With DFT (PBEsol), we obtain for CuCoAl2 (space group P4/mmm) a bulk modulus of 162 GPa.